First-principles data

Cs$_2$SiF$_6$ in Fm$\bar{3}$m
functional: r2SCAN meta-GGA
static relative permittivity: 4.9

Y$_3$NbO$_7$ in Pnma
functional: r2SCAN meta-GGA
static relative permittivity: 24.8

InAlO$_3$ in R3c, -3% biaxial strain in the (10-10) plane
functional: GGA-PBEsol
static relative permittivity: 14.3

Al$_3$ScO$_6$ in R$\bar{3}$
functional: GGA-PBEsol
static relative permittivity: 34.9

AgAuSrO2 in C2/c
functional: GGA-PBEsol
static relative permittivity: 12.5

CuAlTe$_2$ in P4$_2$/m
functional: GGA-PBEsol
static relative permittivity: 10.1

YNbO$_4$ in I4$_1$/amd
functional: GGA-PBEsol
static relative permittivity: 13.0

YAuO2 in P63/mmc
functional: GGA-PBEsol
static relative permittivity: 11.9

SiO$_2$ in P2$_1$/c, -2% biaxial strain in the (001) plane
functional: GGA-PBEsol
static relative permittivity: 3.9
experimental value: unstrained SiO2 (amorphous, fused quartz): static permittivity = 3.9 (at 1 MHz)

Cs$_2$ScBr$_5$ in P4/mmm
functional: GGA-PBEsol
static relative permittivity: 8.0

Li$_2$CN$_2$ in I4/mmm, +1% biaxial strain in the (001) plane
functional: DFT-LDA
static relative permittivity: 5.0

Li$_3$NbO$_8$ in I$\bar{4}$2m
functional: GGA-PBEsol
static relative permittivity: 11.7

C$_4$Br$_2$F$_6$Te in C2/c
functional: r²SCAN+D4
static relative permittivity: 4.8

rutile HfO2 in P42/mnm
functional: GGA-PBEsol
static relative permittivity: 26.1
experimental value: HfO2 (phase not stated): static permittivity = 25 (bulk value)

CsCdIrCl$_6$ in P312
functional: GGA-PBEsol
static relative permittivity: 5.8

MgCdZnSe$_3$ in Imm2
functional: GGA-PBEsol
remark: doubtful
static relative permittivity: 9.5